Relaxed structures from a DFT study of these cases:
- a 2-atom Ta cluster on bare NiSi(010), in the setting Pnma, whose b is the shortest axis
- a single Ta adatom on bare NiSi(010), in the setting Pnma, whose b is the shortest axis
- a 3-atom Ta cluster on bare NiSi(010), in the setting Pnma, whose b is the shortest axis

They can include metastable forms and reference structures, such as a clean host or a free molecule. Learned potentials proposed many of the starting structures, and made any amorphous part.

A slab (Ni40Si40Ta), relaxed in r2SCAN+rVV10 with the first 32 atoms held:
81
Lattice="10.1792 0 0 0 11.0949 0 0 0 25.1" pbc="T T F"
Si 4.181 0.468 2
Si 9.271 0.468 2
Si 1.636 2.305 2
Si 6.726 2.305 2
Ni 5.048 3.819 2
Ni 10.138 3.819 2
Ni 2.504 4.502 2
Ni 7.593 4.502 2
Si 4.181 6.016 2
Si 9.271 6.016 2
Si 1.636 7.853 2
Si 6.726 7.853 2
Ni 5.048 9.367 2
Ni 10.138 9.367 2
Ni 2.504 10.049 2
Ni 7.593 10.049 2
Ni 2.586 1.046 3.674
Ni 7.676 1.046 3.674
Ni 0.041 1.728 3.674
Ni 5.131 1.728 3.674
Si 3.453 3.242 3.674
Si 8.543 3.242 3.674
Si 0.908 5.079 3.674
Si 5.998 5.079 3.674
Ni 2.586 6.593 3.674
Ni 7.676 6.593 3.674
Ni 0.041 7.276 3.674
Ni 5.131 7.276 3.674
Si 3.453 8.79 3.674
Si 8.543 8.79 3.674
Si 0.908 10.627 3.674
Si 5.998 10.627 3.674
Si 9.327 0.424 5.305
Si 4.15 0.468 5.337
Si 6.704 2.35 5.264
Ni 5.023 3.825 5.304
Ni 2.474 4.519 5.338
Si 4.154 6.022 5.32
Si 1.587 7.843 5.346
Si 6.72 7.848 5.334
Ni 5.028 9.377 5.331
Ni 7.589 10.002 5.33
Si 1.648 2.309 5.36
Ni 10.139 3.838 5.41
Ni 7.595 4.505 5.362
Si 9.287 6.019 5.38
Ni 10.131 9.365 5.419
Ni 2.471 10.066 5.363
Ni 7.664 0.982 6.765
Ni 5.176 1.737 6.947
Si 5.933 5.094 6.935
Ni 5.122 7.295 6.924
Ni 0.053 1.741 6.97
Si 8.416 3.119 7.023
Si 3.55 3.266 6.96
Ni 2.554 6.607 6.963
Ni 7.648 6.564 7.049
Si 8.521 8.736 7.05
Si 3.433 8.796 6.984
Si 5.942 10.614 7.032
Ni 2.644 1.172 7.114
Si 0.942 10.749 7.087
Si 1.041 4.963 7.22
Ni 0.011 7.189 7.166
Ni 10.059 9.488 8.519
Ni 2.567 10.147 8.53
Ni 7.507 10.078 8.523
Ni 9.958 3.616 8.587
Ni 7.402 4.348 8.559
Ni 3.15 4.692 8.578
Si 9.197 5.702 8.568
Ni 4.952 9.257 8.595
Si 9.179 0.512 8.696
Si 1.821 2.7 8.66
Si 6.755 7.936 8.706
Si 1.58 8.064 8.669
Si 4.43 0.465 8.844
Ta 6.793 1.745 8.923
Si 5.167 3.667 9.005
Ni 5.542 5.968 8.986
Si 3.673 7.1 8.974

A slab (Ni40Si40Ta), relaxed in RPBE with the first 32 atoms held:
81
Lattice="10.1792 0 0 0 11.0949 0 0 0 25.1" pbc="T T F"
Si 4.181 0.468 2
Si 9.271 0.468 2
Si 1.636 2.305 2
Si 6.726 2.305 2
Ni 5.048 3.819 2
Ni 10.138 3.819 2
Ni 2.504 4.502 2
Ni 7.593 4.502 2
Si 4.181 6.016 2
Si 9.271 6.016 2
Si 1.636 7.853 2
Si 6.726 7.853 2
Ni 5.048 9.367 2
Ni 10.138 9.367 2
Ni 2.504 10.049 2
Ni 7.593 10.049 2
Ni 2.586 1.046 3.674
Ni 7.676 1.046 3.674
Ni 0.041 1.728 3.674
Ni 5.131 1.728 3.674
Si 3.453 3.242 3.674
Si 8.543 3.242 3.674
Si 0.908 5.079 3.674
Si 5.998 5.079 3.674
Ni 2.586 6.593 3.674
Ni 7.676 6.593 3.674
Ni 0.041 7.276 3.674
Ni 5.131 7.276 3.674
Si 3.453 8.79 3.674
Si 8.543 8.79 3.674
Si 0.908 10.627 3.674
Si 5.998 10.627 3.674
Si 4.17 0.507 5.424
Si 9.325 0.465 5.388
Si 1.653 2.278 5.434
Si 6.716 2.304 5.353
Ni 5.024 3.829 5.385
Ni 2.467 4.522 5.399
Ni 7.582 4.502 5.421
Si 4.159 6.063 5.407
Si 1.596 7.805 5.43
Si 6.724 7.815 5.417
Ni 5.023 9.379 5.404
Ni 7.584 10.012 5.387
Ni 2.472 10.067 5.428
Ni 10.127 3.831 5.457
Si 9.287 6.043 5.454
Ni 10.127 9.364 5.476
Ni 7.691 0.993 6.954
Ni 0.07 1.747 7.114
Ni 5.2 1.75 7.114
Si 3.531 3.308 7.096
Si 5.941 5.045 7.102
Ni 2.551 6.598 7.118
Ni 5.134 7.292 7.077
Si 3.436 8.844 7.138
Ni 2.659 1.155 7.241
Si 8.422 3.182 7.165
Ni 7.661 6.563 7.192
Si 8.515 8.796 7.176
Si 5.96 10.572 7.174
Si 0.94 10.697 7.212
Si 1.019 4.892 7.348
Ni 0.001 7.181 7.293
Ni 7.409 4.34 8.82
Ni 3.132 4.687 8.81
Si 9.227 5.727 8.807
Ni 4.97 9.234 8.842
Ni 10.038 9.512 8.761
Ni 7.515 10.104 8.775
Ni 2.546 10.156 8.781
Si 9.225 0.582 8.936
Si 1.862 2.632 8.894
Ni 9.951 3.571 8.854
Si 6.843 7.918 8.941
Si 1.542 8.036 8.852
Si 4.448 0.481 9.044
Ta 6.813 1.751 9.159
Ni 5.546 5.978 9.208
Si 3.659 7.13 9.188
Si 5.135 3.65 9.261

A slab (Ni40Si40Ta2), relaxed in r2SCAN+rVV10 with the first 32 atoms held:
82
Lattice="10.1792 0 0 0 11.0949 0 0 0 25.1" pbc="T T F"
Si 4.181 0.468 2
Si 9.271 0.468 2
Si 1.636 2.305 2
Si 6.726 2.305 2
Ni 5.048 3.819 2
Ni 10.138 3.819 2
Ni 2.504 4.502 2
Ni 7.593 4.502 2
Si 4.181 6.016 2
Si 9.271 6.016 2
Si 1.636 7.853 2
Si 6.726 7.853 2
Ni 5.048 9.367 2
Ni 10.138 9.367 2
Ni 2.504 10.049 2
Ni 7.593 10.049 2
Ni 2.586 1.046 3.674
Ni 7.676 1.046 3.674
Ni 0.041 1.728 3.674
Ni 5.131 1.728 3.674
Si 3.453 3.242 3.674
Si 8.543 3.242 3.674
Si 0.908 5.079 3.674
Si 5.998 5.079 3.674
Ni 2.586 6.593 3.674
Ni 7.676 6.593 3.674
Ni 0.041 7.276 3.674
Ni 5.131 7.276 3.674
Si 3.453 8.79 3.674
Si 8.543 8.79 3.674
Si 0.908 10.627 3.674
Si 5.998 10.627 3.674
Si 4.208 0.395 5.287
Si 9.275 0.375 5.252
Si 6.662 2.332 5.322
Si 1.634 2.398 5.305
Ni 5.048 3.866 5.318
Si 4.16 6.063 5.333
Si 1.602 7.829 5.347
Ni 5.037 9.314 5.316
Ni 2.487 10.048 5.313
Ni 7.582 9.979 5.331
Ni 7.578 4.511 5.417
Ni 2.463 4.56 5.361
Si 9.275 6.062 5.399
Si 6.739 7.8 5.367
Ni 10.122 9.333 5.391
Ni 10.105 3.882 5.48
Ni 7.651 0.969 6.788
Ni 0.045 1.659 6.81
Ni 2.642 1.117 6.86
Si 3.607 3.239 6.888
Ni 5.121 7.276 6.938
Ni 5.157 1.524 6.997
Si 8.453 3.1 7.027
Ni 2.558 6.682 7.007
Si 3.461 8.876 7.034
Si 5.985 10.488 6.992
Si 1.002 10.656 6.98
Si 5.813 5.077 7.132
Ni 7.671 6.628 7.134
Si 8.548 8.873 7.14
Ni 0.036 7.299 7.169
Si 1.453 4.763 7.505
Si 9.391 5.53 8.266
Ni 10.104 3.416 8.531
Ni 3.635 4.891 8.479
Ni 7.457 4.429 8.553
Ni 10.065 9.727 8.628
Ni 2.705 10.398 8.623
Si 1.606 8.257 8.682
Ni 5.037 9.044 8.691
Ni 7.424 10.248 8.703
Si 9.101 0.789 8.809
Si 1.309 1.328 8.849
Ta 6.753 1.979 8.905
Si 7.018 8.037 8.868
Si 3.643 7.158 9.037
Ta 3.721 2.228 9.138
Ni 5.688 6.309 9.139
Si 4.981 0.066 9.238
Si 5.457 4.117 9.644

A slab (Ni40Si40Ta2), relaxed in RPBE with the first 32 atoms held:
82
Lattice="10.1792 0 0 0 11.0949 0 0 0 25.1" pbc="T T F"
Si 4.181 0.468 2
Si 9.271 0.468 2
Si 1.636 2.305 2
Si 6.726 2.305 2
Ni 5.048 3.819 2
Ni 10.138 3.819 2
Ni 2.504 4.502 2
Ni 7.593 4.502 2
Si 4.181 6.016 2
Si 9.271 6.016 2
Si 1.636 7.853 2
Si 6.726 7.853 2
Ni 5.048 9.367 2
Ni 10.138 9.367 2
Ni 2.504 10.049 2
Ni 7.593 10.049 2
Ni 2.586 1.046 3.674
Ni 7.676 1.046 3.674
Ni 0.041 1.728 3.674
Ni 5.131 1.728 3.674
Si 3.453 3.242 3.674
Si 8.543 3.242 3.674
Si 0.908 5.079 3.674
Si 5.998 5.079 3.674
Ni 2.586 6.593 3.674
Ni 7.676 6.593 3.674
Ni 0.041 7.276 3.674
Ni 5.131 7.276 3.674
Si 3.453 8.79 3.674
Si 8.543 8.79 3.674
Si 0.908 10.627 3.674
Si 5.998 10.627 3.674
Si 9.278 0.432 5.346
Si 4.218 0.439 5.377
Si 1.635 2.347 5.388
Si 6.671 2.284 5.409
Ni 5.05 3.869 5.398
Ni 2.46 4.55 5.431
Si 4.162 6.096 5.409
Si 1.608 7.797 5.425
Si 6.744 7.767 5.445
Ni 5.029 9.312 5.386
Ni 2.488 10.047 5.383
Ni 7.58 9.989 5.393
Ni 10.106 3.883 5.549
Ni 7.578 4.512 5.452
Si 9.286 6.094 5.488
Ni 10.118 9.339 5.451
Ni 7.672 0.969 6.976
Ni 2.655 1.111 7.028
Ni 0.053 1.672 6.991
Si 3.62 3.259 7.035
Ni 2.557 6.677 7.149
Ni 5.133 7.251 7.08
Si 6.003 10.429 7.137
Si 1.006 10.622 7.114
Ni 5.182 1.509 7.172
Si 8.421 3.16 7.173
Si 3.471 8.907 7.18
Si 5.831 5.021 7.299
Ni 7.683 6.636 7.27
Ni 0.034 7.315 7.315
Si 8.533 8.937 7.267
Si 1.403 4.722 7.601
Si 9.405 5.593 8.536
Ni 3.6 4.874 8.694
Ni 10.054 3.411 8.788
Ni 7.468 4.462 8.83
Ni 10.051 9.775 8.849
Si 1.585 8.256 8.862
Ni 5.064 9.001 8.915
Ni 2.73 10.396 8.854
Ni 7.417 10.287 8.96
Si 9.108 0.86 9.072
Si 1.321 1.315 9.077
Ta 6.754 2.015 9.148
Si 7.119 8.029 9.113
Si 3.627 7.157 9.239
Ta 3.748 2.221 9.334
Ni 5.706 6.329 9.373
Si 5.028 0.046 9.465
Si 5.436 4.133 9.938
